α-cristobalite SiO2(101) surface with 4.9 single silanol groups per nm², band of the bend of OH bonded to Si (the higher in wavenumber of 2 such; one mode per cell) at the reacting site after the step O-H* + SiH3(NiPr2) → O-SiH3* + HNiPr2, in-plane cell area of 1.6 nm²
functional: PBEsol
remark: such values missed their lab check in r2SCAN+rVV10; the product may have lower forms; less sure, as it couples to atoms that were held
vibrational frequency in the harmonic approximation: 895 cm-1

beta-Si3N4, defect pair of H in an interstitial position and C replacing N (H(i)–C(N)), charge 0, Cs symmetry, local vibrational mode: the highest of 2, mainly a stretch of C-H
functional: r2SCAN
vibrational frequency in the harmonic approximation: 2929 cm-1
harmonic frequency with the defect's H replaced by D: 2145 cm-1
harmonic frequency with ¹³C substituted for ¹²C at the defect C atom: 2922 cm-1

H-terminated Si(001)-(2×1), band of the wag of SiH2 bonded to two Si (one mode per cell) at the reacting site before the step H* + H* → H2(g) (with one atom from each of two neighbouring top atoms that aren't dimerised (SiH-H and GeH-H); each site atom also has an outer H), in-plane cell area of 2.4 nm²
functional: rev-vdW-DF2
vibrational frequency in the harmonic approximation: 629 cm-1

4H-SiC in P6_3mc, defect pair of B replacing Si and Al replacing Si (B(Si)–Al(Si)), 4H polytype, charge -1, Cs symmetry, local vibrational mode: the 2nd highest of 3, mostly of atoms other than the defect's B, in a phonon gap
functional: r2SCAN
remark: its lab check passed, but had no case like this
vibrational frequency in the harmonic approximation: 711 cm-1
ω_harm (defect B: ¹¹B → ¹⁰B): 713 cm-1

monoclinic ZrO2, defect pair of H in an interstitial position and La replacing Zr (H(i)–La(Zr)), charge -2, C1 symmetry, local vibrational mode: the 2nd highest of 3
functional: PBEsol at r2SCAN's lattice
harmonic mode frequency ω (72-site supercell, Brillouin zone sampled at one point): 1220 cm-1

Ge(100)-(2×1):H with one H bonded to each Ge of every dimer, band of the antisymmetric C-H stretch of CH3 bonded to Si (6 modes per cell) at the reacting site after the step Ge-H* + SiMe3(NMe2) → Ge-SiMe3* + HNMe2, in-plane cell area of 1.3 nm²
functional: r2SCAN+rVV10
remark: the product may have lower forms
harmonic freq. (intensity-weighted avg.): 3093 cm-1
anharmonic frequency (Morse estimate): 2965 cm-1
harmonic freq. (deuterated, H → D): 2287 cm-1

hexagonal GaN, defect pair of H in an interstitial position and Fe replacing Ga (H(i)–Fe(Ga)), charge 0, Cs symmetry, local vibrational mode: the highest of 4, mainly a stretch of N-H
functional: r2SCAN
vibrational frequency in the harmonic approximation: 3161 cm-1
harmonic frequency with the defect's H replaced by D: 2301 cm-1
harmonic vibrational frequency with one ¹⁴N atom 1.03 Å from the defect's H replaced by ¹⁵N: 3154 cm-1

m-HfO2, defect pair of N replacing O and N replacing O (N(O)–N(O)), charge +4, at a 3-fold site of O, C1 symmetry, local vibrational mode: the only one, mainly a stretch of N-N
functional: HSE06 at r2SCAN's lattice
remark: its lab check passed, but had no case like this
vibrational frequency in the harmonic approximation: 2391 cm-1

bixbyite In2O3, defect pair of H in an interstitial position and C replacing O (H(i)–C(O)), charge +1, C1 symmetry, local vibrational mode: the highest of 6, mainly a stretch of C-H
functional: r2SCAN
vibrational frequency in the harmonic approximation: 2849 cm-1
harmonic frequency with the defect's H replaced by D: 2085 cm-1
harmonic frequency with ¹³C substituted for ¹²C at the defect C atom: 2841 cm-1

hydroxylated α-Al2O3(0001) (15.3 bridging OH/nm²), band of the O-H stretch of hydrogen-bonded OH bonded to two Al (one mode per cell) at the reacting site after the step O-HfCl3* + H2O → O-HfCl2(OH)* + HCl (earlier: HfCl4 binds at O-H and loses Cl as HCl), in-plane cell area of 1.4 nm²
functional: PBEsol
remark: such values missed their lab check in r2SCAN+rVV10; the product may have lower forms
vibrational frequency in the harmonic approximation: 3461 cm-1

Ru(0001) with no preadsorbed species, band of the skeletal bend at CH bonded to two C and Ru (mixed with the skeletal bend at C bonded to two C and N; 2 modes per cell) at the reacting site after the step aniline → NHPh* + H* (aniline dissociates at a bond to H), in-plane cell area of 1.0 nm²
functional: rev-vdW-DF2
remark: such values missed their lab check in r2SCAN+rVV10; the product may have lower forms
harmonic freq. (intensity-weighted avg.): 540 cm-1

gaseous SnH2I⁺, singlet, cation of: dihydridoiodotin
functional: ωB97X-D3(BJ)
harmonic wave number ν̃ of vibration 1 of 6 in order of increasing energy: 269 cm-1
harmonic wave number ν̃ of vibration 2 of 6 in order of increasing energy: 420 cm-1
harmonic wave number ν̃ of vibration 3 of 6 in order of increasing energy: 540 cm-1
harmonic wave number ν̃ of vibration 4 of 6 in order of increasing energy: 673 cm-1
harmonic wave number ν̃ of vibration 5 of 6 in order of increasing energy: 2054 cm-1
harmonic wave number ν̃ of vibration 6 of 6 in order of increasing energy: 2082 cm-1